Computed values

According to HSE06-D3(BJ)//r²SCAN+rVV10, the reaction O-H* + SiH3(NiPr2) → O-SiH2(NiPr2)* + H2 (SiH3(NiPr2) = (diisopropylamino)silane) on a-SiO2 with a surface OH coverage of 4.1 per nm² (lateral cell area: 1.45 nm²) (remark: r2SCAN+rVV10 missed its lab check on barriers; one patch of a glass that a learned potential made; the slab has a lower form) has a transition-state energy (relative to the separated reactants) of 0.48 eV.